tetragonal RuPtNi2Al4 intermetallic in P4/mmm, Cu substitutional on Pt, 1 of 4 replaced by r2SCAN+SOC => DOS near EF (about ±0.4 eV) 0.372 states/eV per atom
hexagonal niobium gold selenide (NbAuSe2) in P6_3/mmc by r²SCAN => V/N 21 Å3/atom